We ran transition-state theory on rev-vdW-DF2//r2SCAN+rVV10 on the reaction Hf(NMe2)4 → C8H23HfN4* + H* (by C-H scission; Hf(NMe2)4 = tetrakis(dimethylamido)hafnium) on clean (110) facet of W (1.13 nm² periodic slab, gas held at 10 Pa) (remark: this method missed its lab check on sticking probabilities) and found that its Arrhenius activation energy of the surface reaction starting from the adsorbed state at 250 °C is 0.26 eV, its log10 k_fwd (k_fwd in s⁻¹, adsorbed reactant) at 250 °C is 10.7, its log10(k_−1/s⁻¹) for the reverse step at 250 °C is 2.2 and its log10 of the reaction probability per impingement at T = 250 °C is 0.0.
We ran transition-state theory on rev-vdW-DF2//r2SCAN+rVV10 on the reaction MoCl5 → MoCl4* + Cl* at a full inhibitor layer of CF3COOH (bound by CF3COOH → C2OF3* + O* + ½ H2; 3.9 per nm²) on clean (110) facet of Mo (1.54 nm² periodic slab, gas held at 10 Pa) (remark: not checked against measurements; from a constrained structure, not a true saddle; the inhibitors move aside, over an unknown barrier; with estimated vibrations) and found that its Arrhenius activation energy of the surface reaction starting from the adsorbed state at 400 °C is 0.30 eV, its log10 k_fwd (k_fwd in s⁻¹, adsorbed reactant) at 400 °C is 9.7 and its log10 of the site-normalized forward reaction rate in s⁻¹ at 400 °C, treating the reaction as irreversible is 0.1.
When the reaction [C6H17NSi2]H* + Hf(NMe2)4 → [C6H17NSi2]Hf(NMe2)3* + HNMe2 (Hf(NMe2)4 = tetrakis(dimethylamido)hafnium) at a full inhibitor layer of hexamethyldisilazane (bound by SiMe3(NHSiMe3) → Si2C6H18N* + ½ H2; 1.9 per nm²) on bare Ru(0001) (1.57 nm² cell, gas at 10 Pa) is calculated with transition-state theory on rev-vdW-DF2//r2SCAN+rVV10 (remark: not checked against measurements; other bonds change too; with estimated vibrations), the Arrhenius activation energy of the surface reaction starting from the adsorbed state at 250 °C is 0.32 eV, the log10 k_fwd (k_fwd in s⁻¹, adsorbed reactant) at 250 °C is 5.5, the log10(k_−1/s⁻¹) for the reverse step at 250 °C is 4.9, the Arrhenius activation energy for desorption of the gaseous product at 250 °C is 0.74 eV, the log10(k_des/s⁻¹) of the gaseous product at 250 °C is 11.0 and the log10 of the reaction probability per impingement at T = 250 °C is -9.6.
We ran transition-state theory on r2SCAN+rVV10 on the reaction O-H* + Hf(NMe2)4 → O-Hf(NMe2)3* + HNMe2 (Hf(NMe2)4 = tetrakis(dimethylamido)hafnium) at a full inhibitor layer of pivalic acid (bound by tBuCOOH + OH* → C5H9O2* + H2O; 2.8 per nm²) on amorphous SiO2 with 4.1 OH per nm² (1.45 nm² cell, gas at 10 Pa) (remark: not checked against measurements; an unconfirmed saddle; one patch of a glass that a learned potential made; the slab has a lower form; with estimated vibrations) and found that its Arrhenius activation energy of the surface reaction starting from the adsorbed state at 250 °C is 0.48 eV, its log10 of the forward prefactor in s⁻¹ at 250 °C, with the adsorbed state as the initial state is 7.8, its log10 k_fwd (k_fwd in s⁻¹, adsorbed reactant) at 250 °C is 3.1, its log10(k_−1/s⁻¹) for the reverse step at 250 °C is 9.3 and its log10 of the reaction probability per impingement at T = 250 °C is -10.1.
We ran transition-state theory on r2SCAN+rVV10 on the reaction HfI4 → HfI3* + I* at a full inhibitor layer of pyridine (bound by pyridine → C5H4N* + ½ H2; 4.7 per nm²) on bare Cu(111) (1.48 nm² cell, gas at 10 Pa) (remark: not checked against measurements; the inhibitors move aside, over an unknown barrier; with estimated vibrations) and found that its Arrhenius activation energy of the surface reaction starting from the adsorbed state at 250 °C is 0.87 eV, its log10 of the forward prefactor in s⁻¹ at 250 °C, with the adsorbed state as the initial state is 12.7, its log10 k_fwd (k_fwd in s⁻¹, adsorbed reactant) at 250 °C is 4.3, its log10(k_−1/s⁻¹) for the reverse step at 250 °C is 10.1 and its log10 of the site-normalized forward reaction rate in s⁻¹ at 250 °C, treating the reaction as irreversible is -4.7.
We ran transition-state theory on r2SCAN+rVV10 on the reaction F* + MoOCl4 → Cl* + MoOFCl3 on amorphous Al2O3 slab terminated by 7.2 F per nm² (1.11 nm² periodic slab, gas held at 10 Pa) (remark: this method missed its lab check on sticking probabilities; a lower path may exist; includes a rearrangement of the surface; one patch of a glass that a learned potential made; the slab has a lower form) and found that its Arrhenius activation energy of the surface reaction starting from the adsorbed state at 250 °C is 0.96 eV, its log10 of the forward prefactor in s⁻¹ at 250 °C, with the adsorbed state as the initial state is 11.7 and its log10 k_fwd (k_fwd in s⁻¹, adsorbed reactant) at 250 °C is 2.5.
We ran transition-state theory on rev-vdW-DF2//r2SCAN+rVV10 on the reaction C4H9S* + H2 → BuSH + H* at a full inhibitor layer of butanethiol (bound by BuSH + OH* → C4H9S* + H2O; 2.7 per nm²) on amorphous TiO2 with 4.1 OH/nm² (1.46 nm² periodic slab, gas held at 10 Pa) (remark: r2SCAN+rVV10 missed its lab check on layers' densities and losses; one patch of a glass that a learned potential made) and found that its Arrhenius activation energy of the surface reaction starting from the adsorbed state at 250 °C is 0.95 eV, its log10 k_fwd (k_fwd in s⁻¹, adsorbed reactant) at 250 °C is 0.8, its log10(k_−1/s⁻¹) for the reverse step at 250 °C is 11.6, its Arrhenius activation energy for desorption of the gaseous product at 250 °C is 0.84 eV, its log10(k_des/s⁻¹) of the gaseous product at 250 °C is 9.6 and its log10 of the reaction probability per impingement at T = 250 °C is -13.8.
We ran transition-state theory on optB88-vdW//r2SCAN+rVV10 on the reaction APTES → C9H22NO3Si* + H* (by N-H scission, opening one of the surface's Si-N bonds; APTES = (3-aminopropyl)triethoxysilane) on amorphous Si3N4 with 4.3 NH2 and 4.3 NH per nm² (1.16 nm² cell, gas at 10 Pa) (remark: r2SCAN+rVV10 missed its lab check on sticking probabilities; crowded by its periodic images; its edge-sharing tetrahedra may be unusually reactive; one patch of a glass that a learned potential made; the slab has a lower form) and found that its Arrhenius activation energy of the surface reaction starting from the adsorbed state at 250 °C is 1.21 eV, its log10 k_fwd (k_fwd in s⁻¹, adsorbed reactant) at 250 °C is 2.2, its log10(k_−1/s⁻¹) for the reverse step at 250 °C is 2.7 and its log10 of the site-normalized forward reaction rate in s⁻¹ at 250 °C, treating the reaction as irreversible is -0.5.